DFT results

TaSc$_4$N$_5$ (105) surface (Immm) by r2SCAN+rVV10 -> γ$_{surf}$ 1.7 J/m²
Rh$_4$YCa (F$\bar{4}$3m) by r²SCAN -> density 8.52 g/cc, energy above the convex hull of competing phases -6 meV per atom, E$_{coh}$ per atom 5.29 eV atom⁻¹, D(E$_F$) 0.66 per eV per atom
V$_2$TaC (C222$_1$) by r²SCAN -> weighted surface energy of the Wulff shape 3.14 J/m², fractional area of the dominant set of symmetry-equivalent faces on the Wulff polyhedron 31 %, equilibrium morphology flatness 1.02, elongation of the equilibrium morphology 1.02, ECS sphericity 0.97, formation energy at a particle size of 5 nm -0.096 eV atom⁻¹
Sc4Sb3S (Cmmm) by PBEsol -> density 5.30 g/cc, energy above the convex hull of competing phases 57 meV per atom, D(E$_F$) 0.33 per eV per atom